formula; symmetry; case; functional; result
SnTiS3Se; No. 44; Sb-on-Se substitution, substitution level 1/6; DFT-r2SCAN; "a 6.914 angstrom; unit cell dimension b 7.745 angstrom; c-axis length 10.57 angstrom; average nearest-neighbor distance at the 4-coordinate dopant site 2.872 angstrom; relative change in volume per atom 2.690 %"
MAX-phase InZr2N; -; W-on-Zr substitution, W doping level: 6.25%; DFT-r2SCAN; "a 3.266 angstrom; c-axis length 14.90 angstrom; average nearest-neighbor distance at the 3-coordinate dopant site 2.217 angstrom; relative change in volume per atom -1.562 %"